First-principles data

[r²SCAN] Sc2ZrS4 (Cmmm): mean ε2 of the transitions between bands from 800 to 2500 nm = 4.5, mean absorption of a small sphere in water from 700 to 1350 nm = 24.9 μm² per μm³, mean absorption of a small sphere in water from 400 to 700 nm = 11.9 μm² per μm³
[r²SCAN] Li2RhAs (F-43m): mean ε2 of the transitions between bands from 800 to 2500 nm = 13.6, mean absorption of a small sphere in water from 700 to 1350 nm = 8.1 μm² per μm³, mean absorption of a small sphere in water from 400 to 700 nm = 43.8 μm² per μm³